Calculated properties

optB86b-vdW on r2SCAN geometries predicts that vacancy-mediated Bi diffusion in Hf1 N1 (#225) (on the N sublattice, in a pair with one N vacancy) (remark: not checked against measurements) has a solute-vacancy binding energy (positive if they attract) of 0.44 eV.

HSE06 on r2SCAN geometries predicts that an O atom (bonded to 1 In and 3 Zn; 3.18 Å from the defect) at an O vacancy holding one H (charge +1; as H on metal; the missing O was bonded to 3 In and 1 Zn; nearest metals Zn at 2.0 Å, In at 2.3 Å, In at 2.4 Å, In at 2.8 Å and In at 2.8 Å) in non-crystalline In–Ga–Zn oxide with [In]:[Ga]:[Zn] = 5:1:6 (remark: such values missed their lab check; a learned potential made the glass) has a quadrupole coupling C_Q of ¹⁷O of -2.99 MHz.

r2SCAN ΔSCF on r2SCAN+rVV10 geometries predicts that a C atom (in a molecule with no bond to the surface; bonded to H and 2 C; one of 3 alike) of intact adsorbed pyridine on (101) face of alpha-cristobalite SiO2 carrying 4.9 hydroxyls per square nanometre as single silanols (coverage 0.61 × 10¹⁴ cm⁻²) (remark: not checked against measurements) has a core-level C 1s binding-energy shift (relative to C bonded to H and 2 C in gaseous pyridine, a mean over 3 such atoms) of -0.02 eV, an initial-state part of the C 1s shift (relative to C bonded to H and 2 C in gaseous pyridine, a mean over 3 such atoms) of 0.63 eV and a final-state (screening) part of the C 1s shift (relative to C bonded to H and 2 C in gaseous pyridine, a mean over 3 such atoms) of -0.65 eV.

r2SCAN meta-GGA gives dissolved Y in RuAl (Pm-3m) (rich limits set by the pure elements or spontaneous vacancies, ignoring other compounds) (remark: this method missed its lab check; this route is in doubt) an equilibrium activation energy of diffusion by Ru vacancies, from its most stable site (Ru-rich) of 4.61 eV, an equilibrium activation energy of diffusion by Al vacancies, from its most stable site (Ru-rich) of 5.45 eV, an equilibrium activation energy of diffusion by Ru vacancies, from its most stable site (Al-rich) of 2.28 eV and an equilibrium activation energy of diffusion by Al vacancies, from its most stable site (Al-rich) of 8.81 eV.

r2SCAN+rVV10 predicts that a vacuum-separated Hf0.5Zr0.5O2 (110) slab containing 6 cation planes and constructed from the tetragonal structure (space group P42/nmc) (indexed on a 3.6 × 3.6 × 5.2 Å cell, Hf and Zr in alternate planes, with 1 × (3 O replaced by 2 N) on each face per 26 Å² cell) (remark: not checked against measurements; it may have no barrier to the lower form; only metastable) has a mean bond length of N bound to 4 cations (inside the film) of 2.05 Å and a mean Bader charge of N bound to 4 cations (inside the film) of -1.59 e.

ωB97M-V/SMD//B3LYP-D4 predicts that Si-N bond breaking in silicon nitride (modeled by the cluster Si(NH2)2(OH)-NH2) by an aqueous F⁻/NH4⁺ etchant (3 extra explicit H2O, [preassociated etchant] = 1 M, associative mechanism) (remark: this method missed its lab check; the change with temperature is unreliable; ωB97M-V's Si-N barriers are far below those from measured etch rates) has a Gibbs energy barrier at 80 °C (largest rise from the reactants or any minimum reached first) of 38.5 kJ/mol and a log10 of the Eyring rate per bond in s⁻¹ (80 °C, 1 mol/L of preassociated etchant) of 7.2.

detailed balance with unit sticking on optB88-vdW//rev-vdW-DF2 predicts that O2 adsorbed on Al-terminated Ni2Al3(10-11) (remark: the same calculation in rev-vdW-DF2 missed its lab check on binding energies; some starts fell apart, so it may be short-lived) has a log10 of the desorption rate constant in s⁻¹ (200 °C) of -26.9, a log10 of the desorption rate constant in s⁻¹ (300 °C) of -19.3 and a log10 of the desorption rate constant in s⁻¹ (400 °C) of -14.1.

PBEsol on HSE06 geometries gives B on Si's site next to Ti on Si's site in beta-Si3N4 (P63/m) (charge 0, spin 1/2, about Cs symmetry, nucleus: Si with 4 N at 1.73 to 1.74 Å, 3.36 Å from the atom with the most spin, mean of 2 alike) (remark: the isotropic part lacks core polarization) an isotropic ²⁹Si hyperfine coupling a of 3.66 MHz and an axial ²⁹Si hyperfine coupling b (A∥ = a + 2b) of -0.31 MHz.

r2SCAN meta-GGA gives an In atom (neighbours O at 2.11, 2.16, 2.19 and 2.24 Å; H at 1.78 Å; nearest metal In at 3.17 Å; 1.78 Å from the defect) at an O vacancy holding two H (charge +2; as one H on metal and a hydroxyl; the missing O was bonded to 3 In; nearest metals In at 2.0 Å, In at 2.3 Å, In at 2.7 Å, Zn at 2.8 Å and In at 3.5 Å) in amorphous indium-zinc oxide (5:1 In:Zn) (remark: such values missed their lab check, which had only other elements; a learned potential made the glass) a quadrupole coupling C_Q of ¹¹⁵In of -279 MHz and a field-gradient asymmetry η of 0.42.

RPBE on r2SCAN geometries predicts that Cr at the Rh position in Al1 Rh1 (#221) (remark: not checked against measurements) has a solution energy (against bulk Cr and bulk Rh) of 2.16 eV.

r2SCAN meta-GGA predicts that the Be–S complex (Be_Ga–S_As) in zinc-blende GaAs (defect charge of 0) has a Bader charge of As (mean over 3 atoms 2.9 Å from the defect's centre) of -0.92 e, a Bader charge of Ga (mean over 3 atoms 3.1 Å from the defect's centre) of 0.75 e, a Bader charge of Ga (mean over 6 atoms 4.1 Å from the defect's centre) of 0.66 e, a Bader charge of Ga (mean over 2 atoms 5.0 Å from the defect's centre) of 0.67 e and a Bader charge of As (mean over 2 atoms 5.0 Å from the defect's centre) of -0.67 e.

r2SCAN meta-GGA gives the Ca–H complex (Ca_Hf–H_i) in monoclinic HfO2 (overall spin moment 1 μB when the defect charge is +2, 0 μB when it is +1) (remark: the same atoms are lower as another defect; one charge would lose its carrier to a band; the host also self-traps holes; such energies were too low in their lab check) a vertical photoionization energy (hole release from charge +2) of 0.87 eV.

r2SCAN ΔSCF on r2SCAN+rVV10 geometries gives an O atom (bonded to Ru, and to Al of the surface; one of 3 alike) of intact adsorbed RuO4 on adsorbate-free Al (111) facet (coverage 0.91 × 10¹⁴ cm⁻²) (remark: not checked against measurements; at best metastable, as a reacted form is lower) a core-level O 1s binding-energy shift (relative to O bonded to Ru in gaseous RuO4, after adding the adsorbate-free surface's work function) of -5.88 eV, an initial-state part of the O 1s shift (relative to O bonded to Ru in gaseous RuO4, after adding the adsorbate-free surface's work function) of -2.99 eV and a final-state (screening) part of the O 1s shift (relative to O bonded to Ru in gaseous RuO4, after adding the adsorbate-free surface's work function) of -2.89 eV.

HSE06 (partly with r2SCAN force constants) + T-matrix and Boltzmann transport gives Ce at the Ga position in Ga1 In1 O4 Zn1 (#160) (ordered host, 1×10²⁰ defects per cm³ in charge state +1, at 300 K, within the RTA, excluding free-carrier scattering) (remark: the same calculation in r2SCAN missed its lab check on dopants that give free carriers; the defect's scattering is probably a little low; the real, disordered material conducts heat much less well) a phonon frequency (below which 50% of the heat is carried) of 1.4 THz and a phonon mean free path (below which 50% of the heat is carried) of 230 nm.

optB86b-vdW predicts that a parallel bilayer of H-WTe2 on HfS2 midway between AbC AbA and AbC BcB stacking (sites lettered from the bottom, anions in capitals, strained to a common lattice) (remark: not checked against measurements; rough, as the gap is nearly or fully closed) has an electrostatic potential step (vacuum above minus below) of 468.8 mV.

RPBE//r2SCAN+rVV10 gives the removal of one surface atom as SiBr(g) on 4H-SiC(000-1) with each top C singly capped by H, 9.2 H per nm² of which are replaced by Br (surface area of 0.98 nm² per cell) (remark: not checked against measurements; a rebuilt layer, which a real surface needn't reach; an upper bound; on the hexagonally stacked one of this polytype's two terraces) a removal energy (at the easiest site found, with any ligands taken from the surface) of 3.00 eV.

r2SCAN on r2SCAN+rVV10 geometries predicts that a free-standing (001) film of 6 cation layers cut from antipolar orthorhombic (Pbca) ZrO2 (indexed on a 10.1 × 5.3 × 5.1 Å cell, bare, doped with 1 Sr for Zr and 1 O vacancy per 53 Å² cell, dopants in the outermost cation layer) (remark: the same calculation in r2SCAN+rVV10 missed its lab check; the doped film is only metastable with the dopants in the middle; includes a rearrangement of a face with the dopants in the middle) has a segregation energy from the film's middle (negative if favorable) of -1.970 eV per Sr.

ωB97M-V/SMD//B3LYP-D4 gives HF attack on the Si–H bond of SiF3-H in aqueous solution, with H3O⁺ present (3 extra explicit H2O, [preassociated etchant] = 1 M, associative mechanism) (remark: this method missed its lab check) an electronic energy of the reactant complex relative to the separated reactants of -22.4 kJ/mol, an electronic energy of the first transition state relative to the separated reactants (Si-F forms, Si-O forms and H transfer) of 5.1 kJ/mol, an electronic energy of the intermediate relative to the separated reactants (adduct) of -28.6 kJ/mol, an electronic energy of the second transition state relative to the separated reactants (Si-H breaks and H transfer) of 7.5 kJ/mol and an electronic energy of the product complex relative to the separated reactants of -119.1 kJ/mol.

HSE06 ΔSCF on r2SCAN geometries gives a random atom in amorphous indium-zinc oxide (1:1 In:Zn) (defect-free) (remark: not checked against measurements; a learned potential made the glass) a scatter (1σ) of the core-level Zn 2p binding-energy shift (over 14 sites) of 0.23 eV.

optB88-vdW//rev-vdW-DF2 gives HCHO adsorbed on Ru(0001) precovered with 3.1 Me-amd per nm² (1.59 nm² cell, Me-amd: N,N'-dimethylacetamidinate) (remark: the same calculation in rev-vdW-DF2 missed its lab check on clean surfaces; the clean surface's cell may differ in width) a change in adsorption energy from the clean surface (positive if weaker) of 0.25 eV.

G0W0@ωB97X-D3(BJ)//ωB97X-D3(BJ) predicts that gaseous Hf(NMe2)(OH)2 (name: (dimethylamido)dihydroxohafnium) (remark: not checked against measurements) has a binding energy of occupied level 13 (counted from the highest, with levels of like energy grouped) of 17.2 eV, a binding energy of occupied level 14 (counted from the highest, with levels of like energy grouped) of 19.8 eV, a binding energy of occupied level 15 (counted from the highest, with levels of like energy grouped) of 22.7 eV, a binding energy of occupied level 16 (counted from the highest, with levels of like energy grouped) of 27.0 eV, a binding energy of occupied level 17 (counted from the highest, with levels of like energy grouped) of 29.6 eV and a binding energy of occupied level 18 (counted from the highest, with levels of like energy grouped) of 39.2 eV.

DFT (PBEsol) gives the band of the O-H stretch of hydrogen-bonded OH bonded to Si (2 modes per cell) at the reacting site after the step O-H* + MoO2Cl2 → O-MoO2Cl* + HCl on Si0.5Ge0.5(100) with OH on the Si atom and H on the Ge atom of every dimer, alternating sides along the row (in-plane cell area of 1.2 nm²) (remark: one random arrangement of the alloy; the product may have lower forms) a mean length of the stretching bonds of 0.982 Å.

HSE06 on r2SCAN geometries gives an O atom (of a hydroxyl; neighbours Ga at 1.87 Å (which has 4 O), Ga at 1.98 Å (5 O); H at 0.983 Å; 0.98 Å from the defect) at interstitial H (charge +1; as a hydroxyl; nearest metals Ga at 2.4 Å, Ga at 2.5 Å, Ga at 2.8 Å, Ga at 3.0 Å and Ga at 3.1 Å) in amorphous Ga2O3 (remark: such values missed their lab check; a learned potential made the glass; includes a lasting rearrangement of the glass) a quadrupole coupling C_Q of ¹⁷O of 6.62 MHz and a field-gradient asymmetry η of 0.73.

r2SCAN+rVV10 gives an isolated TiO2(101) slab of 6 cation layers cleaved from bulk anatase (I41/amd) (2×1 lateral cell (39 Å²), no adsorbates, 1 substitutional Ge at Ti sites, dopants in cation layer 1 from the surface) (remark: not checked against measurements) a mean effective coordination number of Ge of 4.9, a mean bond length of Ge of 1.845 Å, a mean Bader charge of Ge of 2.48 e and a mean change in the bond vectors far from the dopants of 0.00 Å.